Calculated properties

Crystal	Functional	Remark	Result
cubic ZnS (110)/Dy2O3 (110) interface	r2SCAN+rVV10	-	work of separation 1.48 J/m²; shortest distance across 1.94 Å; interface dipole 2.62 eV
Al (111)/ZrMo2 (111) interface, coincidence cell 3	r2SCAN+rVV10	-	work of separation 4.10 J/m²; shortest distance across 2.69 Å; contact potential -0.600 eV
P-4m2 Si3Ge(112) [diamond structure (110)] on Pm-3m LaAlO3(110)	r2SCAN+rVV10	-	work of separation 1.99 J/m²; shortest distance across 1.75 Å; interface dipole 2.52 eV
Bi2Se3O10 (100)/YN (100) interface	r2SCAN+rVV10	-	work of separation 1.13 J/m²; shortest distance across 1.84 Å; interface dipole 2.57 eV
ScAuSn (100)/NaTlO2 (10-14) interface	r2SCAN+rVV10	-	work of separation 1.16 J/m²; shortest distance across 1.79 Å; interface dipole 0.164 eV
Mo (110) on an YTaO4 (010) (M′-fergusonite structure) substrate	r2SCAN+rVV10	this method failed a lab check: a work of adhesion's change between two substrates	work of separation 1.37 J/m²; work of adhesion (at most twice the metal's surface energy) 1.37 J/m²; contact angle 126 degrees
LaOBr (001)/TiO2 (100) [P4_2/mnm] interface	r2SCAN+rVV10	-	work of separation 0.194 J/m²; shortest distance across 3.13 Å; interface dipole -0.211 eV
ScPdSb (110)/BaZnOS (110) interface	r2SCAN+rVV10	-	work of separation 1.43 J/m²; shortest distance across 1.94 Å; interface dipole 0.278 eV
P63/mmc MgMoN2(0001) on Fm-3m Li2O(111)	r2SCAN+rVV10	-	work of separation 2.83 J/m²; shortest distance across 1.86 Å; interface dipole 2.82 eV
Nb3B2 (110)/Cu (111) interface, coincidence cell 3	r2SCAN+rVV10	-	work of separation 3.83 J/m²; shortest distance across 2.56 Å; contact potential -0.144 eV
F-43m ZrCoBi(110) on Fm-3m KF(100)	r2SCAN+rVV10	-	work of separation 0.580 J/m²; shortest distance across 2.12 Å; interface dipole 3.70 eV
cubic C (100)/Ca4As2O (101) interface	r2SCAN+rVV10	-	work of separation 1.69 J/m²; shortest distance across 2.07 Å